Computed values

crystal & system & theory & transition level above valence band (-1/-3) [eV] \\
\hline
baddeleyite-type HfO2 & complex of Ba on the Hf site and F on the O site & PBE0 & 6.00 \\